We ran DD-r2SCANH with spin-orbit coupling on Ba2CaTaO5(OH) in Cm and found that its difference between the lowest direct and fundamental band gaps (E_dir − Eg) in DD-r2SCANH is 0.05 eV.
When Rb4Sb2O5 in P21/m is calculated with DD-r2SCANH with spin-orbit coupling, the difference between the lowest direct and fundamental band gaps (E_dir − Eg) in DD-r2SCANH is 0.11 eV.
When LiIrS2 in Fd-3m is calculated with DD-r2SCANH with spin-orbit coupling, the difference between the lowest direct and fundamental band gaps (E_dir − Eg) in DD-r2SCANH is 0.00 eV.
When CaCuScS3 in Cmcm is calculated with DD-r2SCANH with spin-orbit coupling, the difference between the lowest direct and fundamental band gaps (E_dir − Eg) in DD-r2SCANH is 0.20 eV.
When RbCuBr2 in P42/m is calculated with DD-r2SCANH with spin-orbit coupling, the difference between the lowest direct and fundamental band gaps (E_dir − Eg) in DD-r2SCANH is 0.00 eV.
We ran DD-r2SCANH with spin-orbit coupling on KAuTe2 in P4/mbm and found that its difference between the lowest direct and fundamental band gaps (E_dir − Eg) in DD-r2SCANH is 0.31 eV.
When LiZn2BO4 in Pmn21 is calculated with DD-r2SCANH with spin-orbit coupling, the difference between the lowest direct and fundamental band gaps (E_dir − Eg) in DD-r2SCANH is 0.11 eV.
When Lu3GaO6 in Cmc21 is calculated with DD-r2SCANH with spin-orbit coupling, the difference between the lowest direct and fundamental band gaps (E_dir − Eg) in DD-r2SCANH is 0.08 eV.
We ran DD-r2SCANH with spin-orbit coupling on Li4WO5 in I4 and found that its difference between the lowest direct and fundamental band gaps (E_dir − Eg) in DD-r2SCANH is 0.05 eV.
When Pb2ThO4 in I4/mmm is calculated with DD-r2SCANH with spin-orbit coupling, the difference between the lowest direct and fundamental band gaps (E_dir − Eg) in DD-r2SCANH is 0.16 eV.
We ran DD-r2SCANH with spin-orbit coupling on KAuF6 in R-3 and found that its difference between the lowest direct and fundamental band gaps (E_dir − Eg) in DD-r2SCANH is 0.03 eV.
We ran DD-r2SCANH with spin-orbit coupling on Rb2TiO3 in Cmcm and found that its difference between the lowest direct and fundamental band gaps (E_dir − Eg) in DD-r2SCANH is 0.10 eV.
We ran DD-r2SCANH with spin-orbit coupling on Cs2NiSb2 in Cmcm and found that its difference between the lowest direct and fundamental band gaps (E_dir − Eg) in DD-r2SCANH is 0.01 eV.
We ran DD-r2SCANH with spin-orbit coupling on AgSnCl3 in R3c and found that its difference between the lowest direct and fundamental band gaps (E_dir − Eg) in DD-r2SCANH is 0.15 eV.
When K5AuO2I2 in Pbam is calculated with DD-r2SCANH with spin-orbit coupling, the difference between the lowest direct and fundamental band gaps (E_dir − Eg) in DD-r2SCANH is 0.04 eV.
We ran DD-r2SCANH with spin-orbit coupling on RbWOCl5 in P1 and found that its difference between the lowest direct and fundamental band gaps (E_dir − Eg) in DD-r2SCANH is 0.11 eV.
We ran DD-r2SCANH with spin-orbit coupling on Lu2CI2 in R-3m and found that its difference between the lowest direct and fundamental band gaps (E_dir − Eg) in DD-r2SCANH is 0.89 eV.
We ran DD-r2SCANH with spin-orbit coupling on YAgS2 in R-3m and found that its difference between the lowest direct and fundamental band gaps (E_dir − Eg) in DD-r2SCANH is 0.30 eV.
We ran DD-r2SCANH with spin-orbit coupling on Tl3(BH4)Cl2 in P3m1 and found that its difference between the lowest direct and fundamental band gaps (E_dir − Eg) in DD-r2SCANH is 0.02 eV.
When BiNbO4 in P2/c is calculated with DD-r2SCANH with spin-orbit coupling, the difference between the lowest direct and fundamental band gaps (E_dir − Eg) in DD-r2SCANH is 0.02 eV.
When Ag3NbTe4 in P-43m is calculated with DD-r2SCANH with spin-orbit coupling, the difference between the lowest direct and fundamental band gaps (E_dir − Eg) in DD-r2SCANH is 0.46 eV.
We ran DD-r2SCANH with spin-orbit coupling on CsBr3 in Pnma and found that its difference between the lowest direct and fundamental band gaps (E_dir − Eg) in DD-r2SCANH is 0.07 eV.
When Ba2BiScO6 in Fm-3m is calculated with DD-r2SCANH with spin-orbit coupling, the difference between the lowest direct and fundamental band gaps (E_dir − Eg) in DD-r2SCANH is 0.06 eV.
We ran DD-r2SCANH with spin-orbit coupling on NaInAl2Te4 in I422 and found that its difference between the lowest direct and fundamental band gaps (E_dir − Eg) in DD-r2SCANH is 0.05 eV.
When KBa4Sb3O in I4/mcm is calculated with DD-r2SCANH with spin-orbit coupling, the difference between the lowest direct and fundamental band gaps (E_dir − Eg) in DD-r2SCANH is 0.06 eV.
We ran DD-r2SCANH with spin-orbit coupling on BaTaNbO6 in Pc and found that its difference between the lowest direct and fundamental band gaps (E_dir − Eg) in DD-r2SCANH is 0.57 eV.
We ran DD-r2SCANH with spin-orbit coupling on BaSbSe2I in P212121 and found that its difference between the lowest direct and fundamental band gaps (E_dir − Eg) in DD-r2SCANH is 0.60 eV.
When BiCd2O2(AsO4) in Cmc21 is calculated with DD-r2SCANH with spin-orbit coupling, the difference between the lowest direct and fundamental band gaps (E_dir − Eg) in DD-r2SCANH is 0.00 eV.
We ran DD-r2SCANH on BeV2O6 in C2/c and found that its difference between the lowest direct and fundamental band gaps (E_dir − Eg) in DD-r2SCANH is 0.03 eV.
We ran DD-r2SCANH with spin-orbit coupling on LuYS3 in Imm2 and found that its difference between the lowest direct and fundamental band gaps (E_dir − Eg) in DD-r2SCANH is 0.44 eV.
We ran DD-r2SCANH with spin-orbit coupling on Na2SrPb2Te4 in R-3m and found that its difference between the lowest direct and fundamental band gaps (E_dir − Eg) in DD-r2SCANH is 0.00 eV.
We ran DD-r2SCANH with spin-orbit coupling on K2CuSb in Cmcm and found that its difference between the lowest direct and fundamental band gaps (E_dir − Eg) in DD-r2SCANH is 0.19 eV.